AlIn2P2Sb (space group No. 44), (100) slab, 4.2 Å thick by PBEsol+D3(BJ) -> ionization potential 5.03 eV
indium mononitride (InN), (110) slab, t ≈ 11 Å, outermost In atoms replaced with Al by MS2 -> ionization potential 5.34 eV
zincblende boron monophosphide (space group No. 216), (110) slab, 11.2 Å thick by DFT-HSE06 -> ionization potential 6.02 eV
polar orthorhombic zirconium oxide, (100) slab, 10.6 Å thick by DFT-PBEsol -> ionization potential 7.13 eV
zirconium titanate (ZrTiO4) (space group No. 18), (010) slab, 12.8 Å thick by PBE+U -> ionization potential 6.63 eV
monoclinic HfO2 (space group P21/c), (010) surface, 5.2 Å film by DFT-PBEsol (remark: doubtful: the cell's symmetry or starting geometry may have kept it from a lower structure) -> ionization potential 3.86 eV
Si2CGe (space group Pmn21), (100) surface, 10.0 Å film by DFT-PBEsol -> ionization potential 4.88 eV
gallium aluminum nitride Ga5AlN6 (space group No. 157), (10-10) slab, 4.8 Å thick by DFT-r2SCAN -> ionization potential 5.79 eV